DFT results

Within HSE06+D3, tetrafluoroethylene in P2<sub>1</sub>/c, no. 14 (pressure: 1 GPa) is found to have a longest F–neighbour distance in the first coordination sphere of 1.317 Å and a change in cell volume of -7.836 %.

Within GGA-PBEsol, EuMnSbF in Pmmn (at 4.5 GPa) is found to have a longest F–neighbour distance in the first coordination sphere of 2.455 Å and a change in cell volume of -6.477 %.

Ca4TeSeF4 in Cmmm (+2% biaxial strain in the (001) plane) was studied in HSE06, where its longest F–neighbour distance in the first coordination sphere equals 2.356 Å and its ε<sub>zz</sub> (z normal to the (001) plane) equals -1.543 %.

YLu<sub>2</sub>F<sub>3</sub>Br<sub>6</sub> in C2/m, no. 12 (-0.5% strain applied along the [001] axis) was studied in r2SCAN+D3(BJ), where its longest F–neighbour distance in the first coordination sphere equals 2.154 Å and its mean transverse strain ε<sub>trans</sub> equals 0.197 %.

Within r2SCAN+D3(BJ), fluorine in C2/m, no. 12 (remark: doubtful) is found to have a longest F–neighbour distance in the first coordination sphere of 1.399 Å.

MnAlF<sub>5</sub> in Immm, no. 71 (+2.4% (100) biaxial strain) was studied in HSE06 (remark: doubtful: two programs disagree under PBEsol), where its longest F–neighbour distance in the first coordination sphere equals 2.082 Å.

Within GGA-PBEsol, Ag3SiF7 in Cm (+3% biaxial strain in the (100) plane) is found to have a longest F–neighbour distance in the first coordination sphere of 2.223 Å and an ε<sub>zz</sub> (z normal to the (100) plane) of -2.925 %.

ZnSeF in C2, no. 5 (+1.6% (001) biaxial strain) was studied in HSE06, where its longest F–neighbour distance in the first coordination sphere equals 1.944 Å and its ε<sub>zz</sub> (z normal to the (001) plane) equals -0.649 %.

chlorotrifluoromethane in Cmc2<sub>1</sub>, no. 36 was studied in HSE06+D3, where its longest F–neighbour distance in the first coordination sphere equals 1.334 Å.

RbKBr<sub>2</sub>F<sub>2</sub> in Cmcm, no. 63 (-1.5% (100) biaxial strain) was studied in r²SCAN, where its longest F–neighbour distance in the first coordination sphere equals 2.848 Å and its ε<sub>zz</sub> (z normal to the (100) plane) equals 1.036 %.

InSnF<sub>5</sub> in Immm, no. 71 (-1.5% (001) biaxial strain) was studied in r²SCAN, where its longest F–neighbour distance in the first coordination sphere equals 2.030 Å and its ε<sub>zz</sub> (z normal to the (001) plane) equals 0.372 %.

Within r²SCAN, Ca<sub>5</sub>B<sub>3</sub>O<sub>9</sub>F in Cm, no. 8 (-1.5% strain applied along the [010] axis) is found to have a longest F–neighbour distance in the first coordination sphere of 2.451 Å and a mean transverse strain ε<sub>trans</sub> of 0.409 %.